According to PW91, face-centered cubic Co has a calculated band gap of 0.00 eV. In the lab, it shows a band gap of 0 eV (A1, metallic, no gap).
At the DFT-PBEsol level, a substitutional phosphorus impurity at the arsenic site (P_As) in SrIn₂As₂ [#194] (1 in every 12 substituted) shows a calculated gap between filled and empty levels of 0.032 eV.
According to DFT-r2SCAN, SrPdPt [#74] has a density of states within about 0.4 eV of the Fermi level of 0.471 states/eV per atom and an energy of mixing from SrPt2 and SrPd2 in the Fd-3m structure of -10.72 meV/atom.
According to DFT-PBE, N substituting for O (6-fold site) in Sr2HfRuO6 [I4/m] (16.7% N) has a density of states within about 0.4 eV of the Fermi level of 0.349 states/eV per atom, a spin polarisation near the Fermi level of 10.21 %, a net spin moment of the cell of 2.074 μB and a largest spin moment on one atom of 1.186 μB.
According to DFT-PBEsol, the (001) surface of Li4RhH4 [I4/m] (8.0 Å film) has a work function of 3.12 eV.
According to GFN1-xTB (tight binding), ordered Al₀.₇₅Ga₀.₂₅P [#215] has a volume of 21.6 Å³ per atom.
At the RPBE+D3 level, the (100) surface of stishovite (SiO₂) (10.5 Å slab) shows an electron affinity of 3.81 eV. In experiments on SiO2 (phase not stated), the electron affinity is 0.9 eV.
At the SevenNet-l3i5 (machine-learned potential) level, a neutral boron interstitial (Bᵢ) in BN [#187] (supercell size: 36 atoms, chemical potential limit: B-rich) (remark: doubtful: it includes the strain energy of another functional's geometry) shows a defect formation energy of 4.59 eV.
According to DFT-PBE, Mg₇Ge₇C₂N₁₂ [#2] (intermediate pair configuration) has a net spin moment of the cell of 0.000 μB and a largest spin moment on one atom of 0.000 μB.
According to DFT-PBEsol, a neutral hafnium interstitial (Hfᵢ) in ordered Hf₀.₂₅Zr₀.₂₅Ti₀.₅Si₂ [#8] (vs. pure elements, 24 atoms/cell) (remark: doubtful: a label or description may not fit the structure that was computed) has a defect formation energy of 4.18 eV.
According to WC, a substitutional rubidium impurity at the barium site (Rb_Ba) in ordered Ba₀.₅Ca₀.₅Al₄ [#65] (1 in every 4 substituted) has a density of states within about 0.4 eV of the Fermi level of 0.288 states/eV per atom.
At the DFT-PBEsol level, ordered InP₀.₅As₀.₅ (110) [#122] (6.3 Å slab) shows an electron affinity of 4.64 eV.